{"compound": "Pb2CGe", "space_group": "I-42d", "method": "r²SCAN", "density [g/cm^3]": 8.425, "mean nearest-neighbour distance [Å]": 2.438, "unit-cell parameter a [Å]": 5.884, "cell parameter along the c axis [Å]": 11.37, "average Pb-site bond length (2 nearest neighbors) [Å]": 2.344}
{"compound": "Ag2HfWO6", "space_group": "R-3", "method": "r²SCAN", "density [g/cm^3]": 9.139, "mean nearest-neighbour distance [Å]": 2.037, "unit-cell parameter a [Å]": 5.535, "cell parameter along the c axis [Å]": 13.85, "average Ag-site bond length (3 nearest neighbors) [Å]": 2.411}
{"compound": "Pb3MgS2Se2", "space_group": "R-3m", "method": "HSE", "density [g/cm^3]": 7.039, "mean nearest-neighbour distance [Å]": 2.916, "unit-cell parameter a [Å]": 4.142, "cell parameter along the c axis [Å]": 41.35, "average Mg-site bond length (6 nearest neighbors) [Å]": 2.744}
{"compound": "In3Al2P4Sb", "space_group": "Imm2", "method": "r²SCAN", "density [g/cm^3]": 4.248, "mean nearest-neighbour distance [Å]": 2.492, "unit-cell parameter a [Å]": 4.130, "lattice parameter b [Å]": 4.157, "cell parameter along the c axis [Å]": 29.33, "average Sb-site bond length (4 nearest neighbors) [Å]": 2.685}